First-principles data

monoclinic rubidium potassium iron oxide Rb$_4$K$_2$Fe$_2$O$_5$ [Cm, monoclinic], substitutional Ba impurity at the K site, 1-in-4 replacement; r²SCAN (remark: doubtful: the moment doesn't fit the electron count, so bands are partly filled on this k-mesh); net spin magnetization integrated over the cell 0.560 Bohr magnetons; max. atomic spin moment m$_s$ 3.416 Bohr magnetons
D03 Fe$_3$Ga, substitutional Mn impurity at the Ga site, 1-in-8 replacement; GGA-PBEsol; substitution energy 0.8 eV